Computed values

Formula	Case	Functional	Remark	Result
Zn/Si co-doped zinc-blende GaN (12.5% Zn and 12.5% Si, as fractions of cation sites)	stress-free, one quasi-random Ga36Zn6Si6N48 cell	r²SCAN	the same calculation in HSE06 missed its lab check	calculated band gap (counting any defect levels) 1.90 eV
anatase TiO<sub>2</sub>:La,Ta (1 La and 1 Ta at Ti sites, 8-formula-unit cell)	lowest arrangement found, stress-free, space group P1	HSE06 on r2SCAN+rVV10 geometries	not checked against measurements	calculated band gap 3.76 eV
monoclinic (P21/c) ZrO2 with Ce on 6.25% of the cation sites	clamped to the polar phase's (001) plane at -1% biaxial strain, in its own lowest orientation, one quasi-random Zr30Ce2O64 cell	HSE06 on r2SCAN+rVV10 geometries	not checked against measurements	calculated band gap (counting any defect levels) 4.25 eV
antipolar orthorhombic (Pbca) HfO2 with Ti on 6.25% of the cation sites	clamped to the polar phase's (001) plane at -2% biaxial strain, in its own lowest orientation, one quasi-random Hf30Ti2O64 cell	HSE06 on r2SCAN+rVV10 geometries	not checked against measurements	calculated band gap (counting any defect levels) 4.70 eV
Ti-alloyed polar Pca2₁ ZrO<sub>2</sub> with Ti on 6.25% of cation sites	(111) film at -1% biaxial strain, one quasi-random Zr30Ti2O64 cell	r2SCAN+rVV10	not checked against measurements	calculated band gap (counting any defect levels) 3.45 eV
an antiparallel bilayer of PtSe2 on SnS2 in AbC BaC stacking	sites lettered from the bottom, anions in capitals, strained to a common lattice	HSE06 on r2SCAN+rVV10 geometries	not checked against measurements	calculated band gap 0.94 eV
polar Pca2₁ Hf<sub>0.5</sub>Zr<sub>0.5</sub>O<sub>2</sub> containing Mg on 3.12% of cation sites together with compensating O-site vacancies on 1.56% of O sites	clamped to the polar phase's (001) plane at 0% biaxial strain, in its own lowest orientation, one quasi-random Zr16Hf15MgO63 cell	r2SCAN+rVV10	not checked against measurements	calculated band gap (counting any defect levels) 4.10 eV
polar Pca2₁ HfO<sub>2</sub> containing Ba on 3.12% of cation sites together with compensating O-site vacancies on 1.56% of O sites	(001) film at +2% biaxial strain, one quasi-random Hf31BaO63 cell	HSE06 on r2SCAN+rVV10 geometries	not checked against measurements	calculated band gap (counting any defect levels) 5.36 eV
stack of α-In2Se3-type In2S3 (fourfold side up), α-In2Se3-type In2S3 (fourfold side down) and α-In2Se3-type In2S3 (fourfold side up) (bottom to top) in AcBbA BcCaB CbAaC stacking	sites lettered from the bottom, anions in capitals	HSE06 on r2SCAN+rVV10 geometries	not checked against measurements	calculated band gap 1.78 eV
perovskite SrTiO3 with 6 La for Sr and 6 Al for Ti in 8 formula units	one quasi-random cell, stress-free, space group Ama2	HSE06 on r2SCAN+rVV10 geometries	not checked against measurements	calculated band gap 4.30 eV
polar Pca2₁ ZrO<sub>2</sub> containing La on 6.25% of cation sites together with compensating O-site vacancies on 1.56% of O sites	(001) film at +2% biaxial strain, one quasi-random Zr30La2O63 cell	HSE06 on r2SCAN+rVV10 geometries	not checked against measurements	calculated band gap (counting any defect levels) 4.85 eV
Ca:ZrO<sub>2</sub>, monoclinic P21/c, with Ca on 3.12% of cation sites, compensating V_O on 1.56% and uncompensated V_O on 3.12% of O sites	stress-free, one quasi-random Zr31CaO61 cell	PBEsol	not checked against measurements; only r2SCAN+rVV10 found the lowest electronic state	calculated band gap (counting any defect levels) 0.14 eV